{"formula": "AgCuNiSn", "sg": "R-3m", "case": "(10-10) surface, 6.3 Å film", "xc": "DFT (LDA)", "remark": "doubtful: it includes the strain energy of another functional's geometry", "specific surface energy [J m⁻²]": 1.70}
{"formula": "monoclinic Ir3Zn7", "sg": "C2/m, No. 12", "case": "(100) slab, film 13.3 angstroms in thickness", "xc": "MACE-MPA-0 (machine-learned potential)", "specific surface energy [J m⁻²]": 1.51}
{"formula": "trigonal As2HfNi2", "sg": "P-3m1, No. 164", "case": "(11-20) slab, film 3.9 angstroms in thickness", "xc": "DFT (LDA)", "remark": "doubtful: it includes the strain energy of another functional's geometry", "specific surface energy [J m⁻²]": 1.41}
{"formula": "orthorhombic Ga2In3PSb4", "sg": "Imm2, No. 44", "case": "(010) slab, film 8.8 angstroms in thickness", "xc": "DFT-r2SCAN", "specific surface energy [J m⁻²]": 0.50}
{"formula": "orthorhombic NaNiO2", "sg": "Pmmn, No. 59", "case": "(010) slab, film 4.5 angstroms in thickness", "xc": "optB88-vdW", "remark": "doubtful: it includes the strain energy of another functional's geometry", "specific surface energy [J m⁻²]": 0.69}
{"formula": "hexagonal C2GaGeHf4", "sg": "P-6m2, No. 187", "case": "(11-20) slab, film 8.2 angstroms in thickness", "xc": "MACE-MPA-0 (machine-learned potential)", "specific surface energy [J m⁻²]": 1.97}
{"formula": "hexagonal GaInN2Sc4", "sg": "P-6m2, No. 187", "case": "(11-20) slab, film 6.4 angstroms in thickness", "xc": "SevenNet-l3i5 (machine-learned potential)", "specific surface energy [J m⁻²]": 0.91}
{"formula": "Cd4S3Te", "sg": "Cm", "case": "(010) surface, 6.4 Å film", "xc": "r2SCAN+rVV10", "specific surface energy [J m⁻²]": 0.46}
{"formula": "cubic AgMgP", "sg": "F-43m, No. 216", "case": "(110) slab, film 8.6 angstroms in thickness", "xc": "DFT-r2SCAN", "specific surface energy [J m⁻²]": 0.76}
{"formula": "MgZn2Se3", "sg": "I-4m2", "case": "(100) surface, 8.1 Å film", "xc": "HSE03", "remark": "doubtful: it includes the strain energy of another functional's geometry", "specific surface energy [J m⁻²]": 0.39}
{"formula": "rhombohedral CoF6Pt", "sg": "R-3, No. 148", "case": "(10-10) slab, film 4.3 angstroms in thickness", "xc": "DFT-PBEsol", "specific surface energy [J m⁻²]": 0.48}
{"formula": "Mg3Zn2", "sg": "Immm", "case": "(100) surface, 4.4 Å film", "xc": "MS0", "remark": "doubtful: it includes the strain energy of another functional's geometry", "specific surface energy [J m⁻²]": 0.87}
{"formula": "monoclinic RhSi2Y2", "sg": "C2/m, No. 12", "case": "(010) slab, film 4.2 angstroms in thickness", "xc": "r2SCAN+D3(BJ)", "remark": "doubtful: it includes the strain energy of another functional's geometry", "specific surface energy [J m⁻²]": 1.90}
{"formula": "tetragonal GaSb", "sg": "I-4m2, No. 119", "case": "(100) slab, film 8.2 angstroms in thickness", "xc": "vdW-DF3-opt2", "remark": "doubtful: it includes the strain energy of another functional's geometry", "specific surface energy [J m⁻²]": 0.55}
{"formula": "tetragonal Mg3Se4Sn", "sg": "I-42m, No. 121", "case": "(100) slab, film 15.4 angstroms in thickness", "xc": "r2SCAN+D3(BJ)", "specific surface energy [J m⁻²]": 0.93}
{"formula": "orthorhombic Al3Ta2", "sg": "Fdd2, No. 43", "case": "(100) slab, film 4.6 angstroms in thickness", "xc": "PET-OMAD-S (machine-learned potential)", "specific surface energy [J m⁻²]": 1.92}
{"formula": "tetragonal CoNi4", "sg": "I4/m, No. 87", "case": "(100) slab, film 8.2 angstroms in thickness", "xc": "HISS", "remark": "doubtful: it includes the strain energy of another functional's geometry", "specific surface energy [J m⁻²]": 1.16}
{"formula": "rhombohedral CuGa4Ni2Y", "sg": "R-3m, No. 166", "case": "(10-10) slab, film 5.8 angstroms in thickness", "xc": "N12", "remark": "doubtful: it includes the strain energy of another functional's geometry", "specific surface energy [J m⁻²]": 1.54}
{"formula": "NiAs-type AlP", "sg": "P6_3/mmc, No. 194", "case": "(10-10) slab, film 12.4 angstroms in thickness", "xc": "DFT (LDA)", "remark": "doubtful: it includes the strain energy of another functional's geometry", "specific surface energy [J m⁻²]": 1.35}
{"formula": "monoclinic FeNi6Pt2", "sg": "C2/m, No. 12", "case": "(001) slab, film 14.4 angstroms in thickness", "xc": "PET-OMat-S (machine-learned potential)", "specific surface energy [J m⁻²]": 2.49}
{"formula": "tetragonal Al3Cu4W", "sg": "P4/mmm, No. 123", "case": "(110) slab, film 9.7 angstroms in thickness", "xc": "DFT-r2SCAN", "specific surface energy [J m⁻²]": 1.41}
{"formula": "hexagonal Al3Hf3Pd2Rh", "sg": "P-62m, No. 189", "case": "(10-10) slab, film 6.2 angstroms in thickness", "xc": "mBEEF", "remark": "doubtful: it includes the strain energy of another functional's geometry", "specific surface energy [J m⁻²]": 2.04}
{"formula": "tetragonal Ta3W5", "sg": "P4/mmm, No. 123", "case": "(110) slab, film 6.8 angstroms in thickness", "xc": "DFT-r2SCAN", "specific surface energy [J m⁻²]": 3.35}
{"formula": "trigonal AlAu6La2", "sg": "P-3m1, No. 164", "case": "(11-20) slab, film 6.3 angstroms in thickness", "xc": "DFT-HSE06", "remark": "doubtful: it includes the strain energy of another functional's geometry", "specific surface energy [J m⁻²]": 0.89}